## Ba2CaReO6 in P-1
r2SCAN results
net moment: 0.00 μB per atom

## CaGa5 in Immm
r2SCAN results
field gradient Vzz (Ca): -0.87 ×10²¹ V/m²
field gradient's asymmetry (Ca): 0.81
quadrupole coupling size (Ca): 0.856 MHz
highest NQR line (Ca): 0.170 MHz

## Sr2Ni3RhGe4 in P-4m2
r2SCAN results
magnetisation: 0.028 T
spin polarisation at Fermi level: 9 %

## NiTiVS4 in Cm
r2SCAN results
bulk over shear modulus: 1.50
longitudinal sound speed: 6.09 km/s
transverse sound speed: 3.62 km/s
mean sound speed: 4.01 km/s
Debye temperature: 470 K
minimum lattice thermal conductivity: 1.2 W/(m K)

## C18H10N4 in C2/c
r²SCAN+rVV10 results
calculated band gap: 3.25 eV

## Eu3MnAlS7 in P63
r2SCAN results
net moment: 1.92 μB per atom

## Lu3Ru2Cu in P4/mmm
r2SCAN results
nearest neighbours (Lu–Ru): 2.82 Å
nearest neighbours (Lu–Cu): 2.93 Å

## AlPSe in P21/m
r²SCAN+rVV10 results
mean Bader basin volume (Al): 6.2 Å³
mean Bader basin volume (P): 30.7 Å³
mean Bader basin volume (Se): 37.1 Å³

## MgZrZn in I4mm
r2SCAN results
states at the Fermi level per eV per atom of its element (Zr 4d): 1.18
states at the Fermi level per eV per atom of its element (Zn 3d): 0.013

## C4H6HgN8 in I41/a
r²SCAN+rVV10 shifted to the HSE06 gap results
refractive index at long wavelengths: 1.72
electronic permittivity: 2.96
refractive index at 589 nm: 1.75
birefringence at long wavelengths: 0.030
birefringence at 589 nm: 0.033
Abbe number: 42

## HgAsP in Cm
r²SCAN+rVV10 results
electrons per atom (filled shells, Hg 5d): 9.9
band centre from the Fermi level (filled shells, Hg 5d): -7.55 eV
electrons per atom (filled shells, As 4s): 1.8
band centre from the Fermi level (filled shells, As 4s): -11.13 eV
electrons per atom (filled shells, As 4p): 3.5
band centre from the Fermi level (filled shells, As 4p): -3.99 eV

## InGaSn in I4mm
r2SCAN results
mean Bader charge (In): 0.15 e
mean Bader charge (Ga): -0.10 e
mean Bader charge (Sn): -0.05 e

## Ba2VH6 in Fm-3m
HSE06 results
calculated band gap: 2.92 eV

## Mn6O7F5 in P1
r²SCAN+U results
hole mass (at 19° from the normal to the bc plane): 8.1 m_e
hole mass (at 18° from c): 18 m_e

## Rb(NH3)2Te in C2/c
HSE06 results
calculated band gap with spin-orbit coupling: 0.00 eV

## MnCl2F in C2/m
r²SCAN+U shifted to the HSE06 gap results
refractive index at 589 nm (at 37° from a): 2.12
refractive index at 589 nm (at 26° from c): 2.85
refractive index at 589 nm (along b): 3.85

## Hf4CoNi in I422
r2SCAN results
magnetisation: 0.12 T
spin polarisation at Fermi level: -29 %

## Ti2Cu in Cmcm
r2SCAN results
mean Bader charge (Ti): 0.56 e
mean Bader charge (Cu): -1.12 e

## Ni2RuCu in P4/mmm
r2SCAN results
mean Bader charge (Ni): 0.00 e
mean Bader charge (Ru): -0.01 e
mean Bader charge (Cu): 0.01 e

## TaCoGa in P-6m2
r2SCAN results
net moment: 0.00 μB per atom

## BaPtZn2Sn in I4mm
r2SCAN results
states at the Fermi level per eV per atom of its element (Ba 5d): 0.61
states at the Fermi level per eV per atom of its element (Pt 5d): 0.21
states at the Fermi level per eV per atom of its element (Zn 3d): 0.009
states at the Fermi level per eV per atom of its element (Sn 5s): 0.035
states at the Fermi level per eV per atom of its element (Sn 5p): 0.59

## Ga3Al11 in Immm
r2SCAN results
interband ε2 (0.5 eV): 255
interband ε2 (0.75 eV): 161
interband ε2 (1 eV): 111
interband ε2 (1.25 eV): 74
interband ε2 (1.5 eV): 46
interband ε2 (2 eV): 31

## Ba5P2O2 in Ima2
r²SCAN+rVV10 shifted to the HSE06 gap results
refractive index at long wavelengths: 2.49
electronic permittivity: 6.20
refractive index at 589 nm: 3.01
birefringence at long wavelengths: 0.063
birefringence at 589 nm: 0.118
onset of direct absorption at 1 per μm: 1.96 eV

## Zr5Sn3B in P63/mcm
r2SCAN results
nearest neighbours (Zr–B): 2.44 Å
nearest neighbours (Zr–Zr): 2.91 Å
nearest neighbours (Zr–Sn): 2.96 Å

## Sc2Zn3Al in P63/mmc
r2SCAN results
states at the Fermi level per eV per atom of its element (Sc 3d): 1.42
states at the Fermi level per eV per atom of its element (Zn 3d): 0.016
states at the Fermi level per eV per atom of its element (Al 3p): 0.26

## C3H7MnNO7 in P212121
r²SCAN+U+rVV10 shifted to the HSE06 gap results
refractive index at 589 nm (along a): 1.58
refractive index at 589 nm (along b): 1.57
refractive index at 589 nm (along c): 1.53

## K2SrCdBiSb in Pmc21, 121Sb Mössbauer parameters
r²SCAN+rVV10 results
isomer shift against InSb (Sb): 0.97 mm/s
quadrupole coupling (Sb): -8.36 mm/s
field gradient Vzz (Sb): 19.1 ×10²¹ V/m²
field gradient's asymmetry (Sb): 0.89

## Pb2SnAt6 in C2/m, 119Sn Mössbauer spectrum
r²SCAN+rVV10 results
isomer shift against CaSnO3 or SnO2 (Sn): 3.92 mm/s
quadrupole splitting (Sn): -0.02 mm/s
field gradient Vzz (Sn): 0.23 ×10²¹ V/m²
field gradient's asymmetry (Sn): 0.75

## Cs4Rb3AgF8 in C2/m
r2SCAN results
mean electron mass: 0.65 electron masses

## Rb2PmTbO4 in P2/m
r2SCAN results
energy of formation: -2.88 eV per atom

## Dy3Ni6Ga2 in Im-3m
r2SCAN results
electrons outside the atoms per formula unit: 0.04

## Sr2AgZn in Fm-3m
r2SCAN results
permittivity at 633 nm (ε1): -3.3
permittivity at 633 nm (ε2): 4.6